Calculated properties

When Pd substituting for Ga in cubic GaAs (charge -1, spin 1, about C3v symmetry, nucleus: As with 3 Ga at 2.42 to 2.45 Å and 1 Pd at 2.44 Å, 2.44 Å from the atom with the most spin, mean of 3 alike) is calculated with HSE (remark: the ground state is unsure; sensitive to the k-mesh; the isotropic part lacks core polarization; in a test radical the isotropic part was over 25% off the all-electron value), the smallest-magnitude principal value of the ⁷⁵As hyperfine tensor is 116 MHz, the intermediate-magnitude principal value of the ⁷⁵As hyperfine tensor is 120 MHz and the largest-magnitude principal value of the ⁷⁵As hyperfine tensor is 218 MHz.

We ran HSE on a complex of As substituting for N and Mn substituting for Ga in wurtzite GaN (P63mc) (charge +1, spin 3/2, about Cs symmetry, nucleus: As with 1 Mn at 2.28 Å and 3 Ga at 2.30 to 2.31 Å, part of the defect, 2.28 Å from the atom with the most spin) (remark: the isotropic part lacks core polarization; in a test radical the isotropic part was over 25% off the all-electron value) and found that its smallest-magnitude principal value of the ⁷⁵As hyperfine tensor is -4.90 MHz, its intermediate-magnitude principal value of the ⁷⁵As hyperfine tensor is -11.9 MHz and its largest-magnitude principal value of the ⁷⁵As hyperfine tensor is -90.5 MHz.